Simulation summary

r2SCAN gives a sulfur substitutional on nitrogen paired with interstitial nitrogen (S_N–N_i) in gallium mononitride (charge 0) a net Bader charge of one nitrogen atom located 1.6 Å from the centre of the defect of -1.58 e, a net Bader charge of one gallium atom located 2.1 Å from the centre of the defect of 1.56 e, a net Bader charge of one gallium atom located 2.2 Å from the centre of the defect of 1.53 e, a net Bader charge of one nitrogen atom located 2.7 Å from the centre of the defect of -1.60 e, an average net Bader charge of 2 gallium atoms at a distance of 2.7 Å from the defect centre of 1.63 e and an average net Bader charge of 2 nitrogen atoms at a distance of 3.0 Å from the defect centre of -1.60 e.
rev-vdW-DF2 predicts that NBN/Mo(321) has a minimum adsorbate–surface N–Mo distance of 2.04 angstrom, a minimum adsorbate–surface B–Mo distance of 2.36 angstrom and an intra-adsorbate N–B bond length of 1.39 angstrom.
PBEsol predicts that Ag_4 on single-layer WSe2 (lowest form found, unreacted with the surface) (remark: the same calculation in r2SCAN+rVV10 missed its lab check) has an energy per atom to break the cluster up completely into isolated adatoms on the surface of 0.95 eV, a detachment energy of one atom to an isolated adatom of 1.46 eV, an E_f/atom, referenced to the bulk metal of 1.45 eV, a mean adsorption energy per atom relative to free atoms (positive = exothermic) of 1.64 eV and a ΔE of fission into supported clusters of size 2 and 2 of 1.36 eV.
LAK on r2SCAN geometries gives a Zn atom (bonded to 4 O at 1.90 to 2.27 Å) in amorphous In-Zn mixed oxide with a molar In-to-Zn ratio of 1:1 (defect-free, quenched sample 1) (remark: such values missed their lab check; a learned potential made the glass) a ⁶⁷Zn C_Q of 33.9 MHz.
ωB97M-V//ωB97X-D3(BJ) predicts that loss of O⁺ from gas-phase AsO(OH)⁺ leaving neutral As(OH) (remark: not checked against measurements) has an energy of dissociation at 0 K of 8.87 eV.
r2SCAN+rVV10 gives the ligand transfer O* + CCl4 → O-CCl3* + Cl*, which hands Cl to a top Zr atom (originally bonded to 6 O) on clean (-111) facet of m-ZrO2 (1.33 nm² cell) (remark: not checked against measurements; the barrier may be largely the molecule's release from another site; the ligand ends on another atom; the saddle may be that of another motion) an activation energy from the adsorbed state of 1.57 eV, an energy of the transition state relative to the isolated reactants of 0.76 eV, a reverse activation energy of 4.08 eV and an overall activation barrier (maximum energy increase from any state to a subsequent one) of 1.57 eV.
HSE06 gives a C vacancy near the interface of SiO2 on 4H-SiC(11-20) (2.2 Å into the 4H-SiC from interface 2, at a site bonded to 4 Si) (remark: one site in one model; the defect moves or rebonds away from this site) a total spin magnetization in charge state 0 of 0.00 μ_B and a shortest distance between Si atoms on opposite sides of the vacancy, charge state 0 of 3.10 angstrom.
r2SCAN+rVV10 gives AlMe3 adsorbed on fluorinated α-Al2O3(0001), with 5.1 terminal F and 5.1 bridging F per nm² (coverage 0.73 per nm², intact) (remark: not checked against measurements; partly dissociated, with a bond stretched by over 18%; counts from the monomer, though the vapour can be largely dimers; at best metastable, as a reacted form is lower in r2SCAN+rVV10) an adsorption energy (negative if bound) of -1.71 eV.
CCSD(T)//ωB97X-D3(BJ) predicts that gaseous Re(O)Me (name: methyloxorhenium) (remark: not checked against measurements; a ground state's spin is unsure) has an AIE of 8.35 eV, an adiabatic electron affinity (AEA) of 1.08 eV and a vertical detachment energy of the anion of 1.22 eV.
r2SCAN-D4/SMD//B3LYP-D4 gives the aqueous cleavage of the B-N bond of B(OH)2-NHBH2 (a cluster model of boron nitride) by F⁻ (3 further explicit waters, etchant at 1 mol/L, associative path) (remark: this method missed its lab check) a G(reactant complex) − G(separated reactants) at 25 °C of 16.1 kJ mol⁻¹, a ΔG_TS1 relative to the sum of the isolated reactants (B–F bond making, T = 25 °C) of 45.9 kJ mol⁻¹, a relative Gibbs energy of the intermediate adduct (25 °C, separated reactants taken as zero) of 24.9 kJ mol⁻¹, a Gibbs free energy of TS2 (B–N bond cleavage with H transfer) relative to the separated reactants at 25 °C of 102.2 kJ mol⁻¹ and a relative Gibbs energy of the post-reaction complex (25 °C, separated reactants as zero) of -10.6 kJ mol⁻¹.
HSE06 gives a carbon substitutional on boron (C_B) in zinc blende boron nitride (charge 0, spin 1/2, about C3v symmetry, nucleus: B with 4 N at 1.55 to 1.60 Å, 2.56 Å from the atom with the most spin, mean of 6 alike) (remark: this charge is never the stable one; in a test radical the isotropic part was over 25% off the all-electron value) an isotropic ¹¹B hyperfine coupling constant of 4.51 MHz and a dipolar hyperfine coupling T of ¹¹B (A∥ = a_iso + 2T) of 1.13 MHz.
rev-vdW-DF2 predicts that C_Ir in Ir(111) (site depth 4.4 Å) (C relaxes off the site) has a z(C) − z(top atoms of clean surface) of -3.36 angstrom, an off-centre displacement of the carbon atom of 1.81 angstrom, a C–Ir nearest-neighbour distance of 2.01 angstrom, a QTAIM charge of C of -0.50 e and a largest atomic displacement in the host lattice of 0.10 angstrom.
r2SCAN+rVV10 predicts that the band of the symmetric N-H stretch of NH2 bonded to Si (2 modes per cell) at the reacting site after the step N-H* + HfCl4 → N-HfCl3* + HCl on Si(100)-(2×1), with one NH2 and one H on each dimer, and every NH2 on the same side of the row (1.2 nm² cell) (remark: the product may have lower forms) has a mean length of the bonds involved in the stretch of 1.013 angstrom and a Cartesian IFC between the bonded atoms in the bond direction of 41.6 eV/Å².
PBE0-D3(BJ)/SMD//B3LYP-D4 gives In–O bond cleavage in InF2(H2O)-OIn(OH)2(H2O) (a cluster model of In2O3) by OH⁻ in aqueous solution (3 further explicit waters, etchant at 1 mol/L, hydrolysis) (remark: this method missed its lab check; the metal has fewer neighbors than in many solids, so may react far more easily than its film; the metal may hold too few waters; ωB97M-V's barriers on metals are below measured ones; forms with a further bridge, which can be much lower, were left out) a free energy of activation ΔG_act (25 °C, max. rise from reactants or any prior minimum) of 35.9 kJ mol⁻¹ and a log10 k (Eyring, per bond, k in s⁻¹, 25 °C, 1 M etchant) of 6.5.
r2SCAN on HSE06 geometries gives interstitial hafnium (Hf_i) in monoclinic hafnium(IV) oxide (space group P21/c) (charge +3, spin 1/2, about C1 symmetry, nucleus: Hf with 7 O at 2.00 to 2.24 Å, 2.92 Å from the atom with the most spin) a Voronoi spin population of the atom of 0.032 electrons.
PBE0-D3(BJ) predicts that the gas-phase reaction W(CO)5(NMe3) → W(CO)5 + NMe3 (remark: this method missed its lab check) has an enthalpy of bond dissociation at 298 K of 144.9 kJ mol⁻¹ and a ΔS of reaction at T = 298 K and p = 1 bar of 185 J/(mol K).
CCSD(T)//ωB97X-D3(BJ) predicts that the oxidative addition CuCl(g) + SiH4(g) → CuH(SiH3)Cl(g) (remark: the same calculation in ωB97M-V missed its lab check on transition metals' reaction enthalpies; a large T1 diagnostic; a species has a lower, rearranged form; a species is a high-lying triplet, not what would really form) has a reaction enthalpy ΔH_r (298 K) of 209.7 kJ mol⁻¹.
r2SCAN+rVV10 predicts that Hf(OiPr)4 adsorbed on bare Cu2O(111) (coverage 0.81 per nm², intact) has a Bader charge on the adsorbate (net, positive for electron loss) of 0.03 e and an E_vac(after adsorption) − E_vac(before adsorption) of -0.73 eV.
harmonic transition-state theory on r2SCAN+rVV10//rev-vdW-DF2 gives the reaction Mo(Cp)* → Mo* + (Cp)* on Si-terminated tetragonal MoSi2(112) (remark: the same calculation in rev-vdW-DF2 missed its lab check on barriers; a much lower path may exist) a log₁₀ of the forward rate constant k_f (s⁻¹) at 200 °C of -20.1, a log₁₀ of the forward rate constant k_f (s⁻¹) at 300 °C of -14.2 and a log₁₀ of the forward rate constant k_f (s⁻¹) at 400 °C of -10.1.
HSE06 predicts that a Si dangling bond (backed by two Si and one Ge, a centre of the Pb family) near the interface of SiO2 on fully strained Si0.5Ge0.5(001) (a_∥ = a_Si) (0.9 Å into the Si0.5Ge0.5 from interface 1) (remark: one site in one model) has a total spin magnetization in charge state +1 of 0.00 μ_B, a minimum bond length at the Si atom (Si–Si bond), charge state +1 of 2.275 angstrom and an atomic charge of Si in the intrinsic atomic orbital basis, charge state +1 of 0.13 e.
scalar-relativistic r2SCAN predicts that an isolated pair of neutral C and Ti atoms (lowest electronic state found, relative to the separate atoms) (remark: not checked against measurements; r2SCAN's free Ti atom has a configuration that isn't the lowest in CCSD(T)) has a pair potential V(r) at r = 1.2 Å of 2.126 eV, a pair potential V(r) at r = 1.3 Å of -0.974 eV and a pair potential V(r) at r = 1.4 Å of -2.723 eV.
LAK on r2SCAN geometries gives an O atom (bonded to 2 In, 1 Ga and 1 Zn; 3.90 Å from the defect) at an O vacancy (charge +2; the missing O was bonded to 2 In and 1 Ga; nearest metals Ga at 2.4 Å, In at 2.6 Å, Ga at 3.2 Å, In at 3.3 Å and Zn at 3.4 Å) in amorphous InGaZnO_x (In/Ga/Zn molar ratio 3/1/2) (remark: such values missed their lab check; a learned potential made the glass) an oxygen-17 quadrupolar coupling C_Q of 3.07 MHz.
harmonic transition-state theory on optB88-vdW//rev-vdW-DF2 gives hydrogen loss from adsorbed CH3NH (CH3NH* → CH2NH* + H*) on the Ni/Si-terminated NiSi(010) slab with bulk axes b < a < c (remark: the same calculation in rev-vdW-DF2 missed its lab check on barriers; the barrier may be too low, as DFT didn't follow the whole path) a log₁₀ of the forward rate constant k_f (s⁻¹) at 200 °C of 5.7, a log₁₀ of the forward rate constant k_f (s⁻¹) at 300 °C of 6.9, a log₁₀ of the forward rate constant k_f (s⁻¹) at 400 °C of 7.8 and a log10 of the reverse rate constant in s⁻¹ at 300 °C, per site at unit coverages of 4.1.
binary-encounter-Bethe (BEB) theory on Hartree-Fock orbitals with an ωB97M-V threshold predicts that gaseous (CH2SiCl2)2 (name: 1,1,3,3-tetrachloro-1,3-disilacyclobutane) (remark: not checked against measurements) has a Maxwellian electron-impact ionization rate coefficient at T_e = 2 eV of 2.9e-16 m³/s, a Maxwellian electron-impact ionization rate coefficient at T_e = 3 eV of 3.1e-15 m³/s, a Maxwellian electron-impact ionization rate coefficient at T_e = 5 eV of 2.4e-14 m³/s and a Maxwellian electron-impact ionization rate coefficient at T_e = 10 eV of 1.4e-13 m³/s.
DD-r2SCAN gives C on O's site in α-quartz SiO2 (space group P3221) (net spin 0 μB at charge +2 and 1 μB at charge +1) (remark: one charge is never the lowest (negative U)) an E(+2/+1) - E_VBM of 3.72 eV and an E_CBM - E(+2/+1) of 6.86 eV.
r2SCAN+rVV10 gives antipolar orthorhombic Pbca ZrO2 with cation fractions of 6.25% gallium and 6.25% tantalum (stress-free, one quasi-random Zr28Ga2Ta2O64 cell) a mean net Bader charge of Ga of 2.02 e, a mean net Bader charge of Zr of 2.69 e, a mean net Bader charge of Ta of 3.04 e and a mean net Bader charge of O of -1.33 e.
HSE06 (relaxed in HSE06) predicts that N on O's site in amorphous In-Ga-Zn oxide (In:Ga:Zn = 1:1:2) (at an O site originally bonded to Zn at 1.96 Å, Zn at 1.97 Å, Zn at 2.12 Å, In at 2.17 Å) (remark: a learned potential made the glass; not checked against measurements, and a related check on crystals missed; the RPA puts such levels lower in energy; one site in one model) has an E_CBM - E(+1/−1) of 1.23 eV.
PBEsol ΔSCF on r2SCAN geometries predicts that Ge on Si's site next to P on Si's site in beta-Si3N4 (space group P63/m) (charge +1, atom: P with 4 N at 1.64 to 1.66 Å, part of the defect) (remark: such values missed their lab check, which had only other elements) has a ΔE_B(P 2p) relative to P_Si (q = +1) of -0.05 eV.
ωB97M-V/C-PCM//B3LYP-D4 with no outer waters gives the complexation reaction [NbO(OH)3(H2O)2] + H4SiO4 ⇌ [NbO(H3SiO4)(OH)2(H2O)2] + H2O in aqueous medium (ligand, in any protonation state: silicate) (remark: not checked against measurements, and ωB97M-V/SMD's mean absolute error on binding constants is 8.1 log units) a logarithmic equilibrium constant log K at 25 °C of 4.4.
ωB97M-V/SMD//B3LYP-D4 gives Ga-As bond oxidation in an aqueous medium with Br2 as the oxidizing agent (GaAs represented by a Ga(OH)2(H2O)-AsH2 cluster) (3 further explicit waters, etchant at 1 mol/L, multistep oxidation) (remark: this method missed its lab check; rough, as its top isn't a saddle; the metal has fewer neighbors than in many solids, so may react far more easily than its film; the metal may hold too few waters; ωB97M-V's barriers on metals are below measured ones) a free energy of activation ΔG_act (25 °C, max. rise from reactants or any prior minimum) of 12.9 kJ mol⁻¹ and a log10 k (Eyring, per bond, k in s⁻¹, 25 °C, 1 M etchant) of 10.5.
ωB97M-V//ωB97X-D3(BJ) predicts that the gas-phase ion-pair formation e⁻ + SiH(OEt)2 → SiH(OEt)⁻ + OEt⁺ (rearranged) + e⁻ (remark: not checked against measurements) has a thermochemical threshold E_th(0 K) of 9.12 eV.
RPBE//rev-vdW-DF2 predicts that Ru(CH3C(O)CC(CH3)O)(acac)2 adsorbed on Al-terminated RuAl(100) (acac: acetylacetonate) (remark: the same calculation in rev-vdW-DF2 missed its lab check; close to its periodic image, so may depend on the cell's size) has a formation energy w.r.t. Ru(s) + CH4(g) + H2O(g) + H2(g) of 17.52 eV.